Computed values

HSE06@PBE run on Bi2Br2ClI3, two-dimensional structure finished: calculated E_gap = 3.48 eV
HSE06 run on Sn2SSe(11-20) surface (R-3m, No. 166), 8.3 Å thick finished: calculated E_gap = 1.23 eV
PBE run on Zr4TiC5 (C2/m), (100) surface, 9.5 Å film finished: calculated E_gap = 0.00 eV
r2SCAN run on intermetallic W3Mo2(001) surface (C2/m, No. 12), 10.0 Å thick finished: calculated E_gap = 0.00 eV
HSE06 run on GdErV2O8 (I-4m2) finished: calculated E_gap = 0.00 eV
PBE0@PBE run on lithium selenogallate (P-4m2, No. 115) finished: calculated E_gap = 2.93 eV [lab value: LiGaSe2 (Pna21): band gap = 3.57 eV]
MS2 run on BiSeI (Pnma) finished: calculated E_gap = 1.76 eV [lab value: optical gap = 1.3 eV (light polarised E parallel to c)]
AM05 run on GeSiAs2O (Cc), (010) surface, 9.5 Å film finished: calculated E_gap = 0.00 eV
revTPSS run on yttrium aluminum nitride (YAl3N4) (Cmmm, No. 65) finished: calculated E_gap = 1.64 eV
B3LYP run on MgCd5S6 (P31m) finished: calculated E_gap = 2.83 eV
PBE run on CaCl2, (111) film, about 8 Å thick, with Br for the outermost Cl finished: calculated E_gap = 4.94 eV
LDA run on zinc silicon nitride(11-20) surface (R-3m, No. 166), 7.1 Å thick finished: calculated E_gap = 0.35 eV